Relaxed structures from a DFT study of the gas-phase reaction HfCp2Cl2 + SiH(OSiH3)3 → HfHCpCl2 + Si(OSiH3)3(cyclo[CHCHCHCHCH]); second reactant: a molecular model of a hydride, surface modeled: silica

They can include metastable forms and fragments. Learned potentials proposed many of the starting structures.

The reactants' complex (10 C, 2 Cl, 20 H, 1 Hf, 3 O and 4 Si atoms, singlet), relaxed in ωB97X-D3(BJ):
40
pbc="F F F"
Hf -1.758 -0.477 1.319
C -3.034 1.073 -0.175
H -3.177 2.094 0.175
C -1.945 0.601 -0.945
H -1.105 1.194 -1.3
C -2.099 -0.794 -1.118
H -1.42 -1.445 -1.668
C -3.315 -1.182 -0.483
H -3.733 -2.188 -0.454
C -3.891 -0.028 0.092
H -4.807 0.007 0.681
C -1.508 -2.194 3.146
H -2.004 -1.997 4.094
C -0.204 -1.791 2.794
H 0.488 -1.231 3.421
C 0.038 -2.205 1.454
H 0.953 -2.031 0.889
C -1.119 -2.864 0.985
H -1.246 -3.311 0
C -2.095 -2.83 2.02
H -3.099 -3.252 1.975
Cl -3.058 0.504 3.088
Cl 0.098 1.083 1.401
Si 3.391 0.958 -4.049
H 2.321 1.284 -5.025
H 4.449 0.166 -4.72
H 3.971 2.222 -3.523
O 2.777 0.054 -2.819
Si 2.001 0.431 -1.439
H 1.033 -0.645 -1.173
O 1.234 1.845 -1.675
Si 1.117 3.344 -1.002
H 1.948 3.448 0.219
H 1.594 4.328 -2.008
H -0.306 3.622 -0.693
O 3.084 0.553 -0.246
Si 3.494 0.445 1.337
H 3.165 1.698 2.053
H 4.959 0.213 1.397
H 2.806 -0.705 1.975
